Crystal & Case & Method & Remark & log10(k_−1/s⁻¹) for the reverse step at 250 °C & log10 of the reactive uptake coefficient at 250 °C \\
\hline
clean TiN(100) & reaction [CHO2]* + Mo(CO)6 → [CHO2]Mo(CO)5* + CO at a full inhibitor layer of HCOOH (bound by HCOOH → CHO2* + ½ H2; 5.6 per nm²), 1.78 nm² cell, gas at 10 Pa & transition-state theory on optB88-vdW//r²SCAN+rVV10 & not checked against measurements; from a constrained structure, not a true saddle; with estimated vibrations & 6.0 & -19.4 \\